Simulation summary

Q: What does DFT-HSE06 give for Zn₂PH₂F₃ (space group Pmmn)?
A: The calculated lowest direct bandgap is 4.60 eV, the mass per unit volume is 3.03 g/cm3 and the decomposition energy ΔE_d (compound minus competing phases) is 28 meV per atom.

Task: estimate the DFT-HSE06 result for Ca₄MgTe₂S₃ (space group R3̄m).
Answer: calculated lowest direct bandgap 2.66 eV and bandgap calculated with spin–orbit coupling (SOC) 1.58 eV

Q: What does r2SCAN+rVV10 give for HgGa₂Se₂ (space group R3̄m)?
A: The calculated lowest direct bandgap is 1.44 eV.

Q: What does DFT-HSE06 give for AgGa₁₅O₁₆F₁₆ (space group P2)?
A: The calculated lowest direct bandgap is 3.19 eV.